Calculated properties

crystal, symmetry, case, method, result
Cu4Ni3Fe, I4/mmm, external pressure of 15 GPa, PBEsol, lattice constant a 3.415 Å; lattice constant c 14.07 Å; density 9.838 g/cm³; mean distance to the nearest neighbour 2.415 Å; mean distance from the Fe site to its 12 nearest neighbours 2.450 Å
Cu3CoSc4, P4/mmm, -1.2% (001) biaxial strain, PBEsol, lattice constant a 3.124 Å; lattice constant c 13.07 Å; density 5.593 g/cm³; mean distance to the nearest neighbour 2.732 Å; shortest distance from Co to its first shell of neighbours 2.681 Å; longest distance from Co to its first shell of neighbours 2.681 Å